Calculated properties

BaSi6N8O (Imm2), at 3 GPa / DFT-PBEsol / average volume per atom 11.8 A^3/atom
Au3 Co2 Ni1 O6 (C2/m) / AM05 (remark: not the ground state; doubtful: it includes the strain energy of another functional's geometry) / mixing energy relative to AuCoO2 and AuNiO2 in the R-3m structure 4.132 meV/atom